{"formula": "2H-AlN", "case": "Pd(Al) center, charge -2, spin 1/2, about Cs symmetry, nucleus: N with 3 Al at 1.82 Å and 1 Pd at 2.15 Å, 2.15 Å from the atom with the most spin", "xc": "HSE06", "p-orbital spin population in the atom's PAW sphere [electrons]": 0.064}